Computed values

Task: estimate the MACE-MPA-0+D3(BJ) (machine-learned potential) result for the SrSnS<sub>3</sub> (11-20) surface (R-3) (10.2 Å film).
Answer: surface formation energy 0.50 J/m²